compound, system, method, remark, result
a-HfO2 with a surface OH coverage of 6.7 per nm², "reaction Hf(NMe2)4 → HfC8H24N4(H)* (in which the surface's O-H bond parts, with what it took from the surface in brackets; Hf(NMe2)4 = tetrakis(dimethylamido)hafnium) at a full inhibitor layer of benzoic acid (bound by PhCOOH + OH* → C7H5O2* + H2O; 5.0 per nm²), less one molecule per cell,, cell footprint 1.19 nm², gas pressure set to 10 Pa", transition-state theory on rev-vdW-DF2//r²SCAN+rVV10, "not checked against measurements; from a constrained structure, not a true saddle; one patch of a glass that a learned potential made; with estimated vibrations", "Arrhenius parameter Ea for the rate constant from the adsorbed state at 250 °C 1.72 eV; log10 k_fwd (k_fwd in s⁻¹, adsorbed reactant) at 250 °C -6.7; base-10 logarithm of the reverse rate coefficient in s⁻¹ at 250 °C 5.9; log₁₀ of the forward reaction rate per surface site (s⁻¹) at 250 °C, back reaction ignored -16.5"
clean (100)-oriented TiN surface, "reaction Mo(CO)6 → Mo(CO)5* + CO* at a full inhibitor layer of 2,2,6,6-tetramethyl-3,5-heptanedione (enol) (bound by Hthd → C11H19O2* + ½ H2; 1.7 per nm²), slab cell with a surface area of 1.78 nm²", r²SCAN+rVV10, an unconfirmed saddle, transition-state Mo–C distance (reacting atoms) 2.50 Å; transition-state Mo–Ti distance (reacting atoms) 3.78 Å; transition-state C–Ti distance (reacting atoms) 2.42 Å
amorphous SiO2 with 4.1 Si-CH3 per nm², "reaction RuCp2 → Ru(C5H5)* + C5H5* (opening one of the surface's Si-O bonds; RuCp2 = bis(cyclopentadienyl)ruthenium), 1.45 nm² cell, gas at 10 Pa", transition-state theory on rev-vdW-DF2//r²SCAN+rVV10, this method missed its lab check on sticking probabilities; may include the release of crowding strain; one patch of a glass that a learned potential made; the saddle may be that of another motion; the slab may have a lower form, "Arrhenius parameter Ea for the rate constant from the adsorbed state at 250 °C 4.52 eV; log10 k_fwd (k_fwd in s⁻¹, adsorbed reactant) at 250 °C -31.0; base-10 logarithm of the reverse rate coefficient in s⁻¹ at 250 °C 9.9; log₁₀ of the forward reaction rate per surface site (s⁻¹) at 250 °C, back reaction ignored -39.5"
(0001)-oriented Ru with a (2×2) superstructure of hcp-bound O (one O per four surface Ru atoms), "reaction MoO2Cl2 → MoO2Cl* + Cl* at a full inhibitor layer of aniline (bound by aniline → C6H6N* + ½ H2; 4.0 per nm²), cell footprint 1.76 nm², gas pressure set to 10 Pa", transition-state theory on r²SCAN+rVV10, "not checked against measurements; from a constrained structure, not a true saddle; the inhibitors move aside, over an unknown barrier; the top may be a constrained point on the way into the layer; with estimated vibrations", "Arrhenius parameter Ea for the rate constant from the adsorbed state at 400 °C 1.12 eV; log10 of the first-order pre-exponential factor for reaction of the adsorbed species in s⁻¹ at 400 °C 12.5; log10 k_fwd (k_fwd in s⁻¹, adsorbed reactant) at 400 °C 4.1; base-10 logarithm of the reverse rate coefficient in s⁻¹ at 400 °C 10.5; log₁₀ of the forward reaction rate per surface site (s⁻¹) at 400 °C, back reaction ignored -3.8"
bare Cu(111), "bis(cyclopentadienyl)dimethylhafnium adsorbed on a full inhibitor layer of acetic acid (bound by AcOH → C2H3O2* + ½ H2; 6.7 per nm²), less one molecule per cell,, 1.48 nm² cell", rev-vdW-DF2//r²SCAN+rVV10, not checked against measurements, E_ads of the molecule (negative = bound) -0.47 eV
"W(110)-(2×1)-O (0.5 ML, threefold hollow sites)", "reaction Ru(tmm)(CO)3 → C7H5O3Ru* + H* (by C-H scission, on the surface's metal atoms; Ru(tmm)(CO)3 = tricarbonyl(trimethylenemethane)ruthenium), slab cell with a surface area of 1.13 nm²", rev-vdW-DF2//r²SCAN+rVV10, not checked against measurements, ΔEr for forming the adsorbed products from the non-interacting reactants -0.86 eV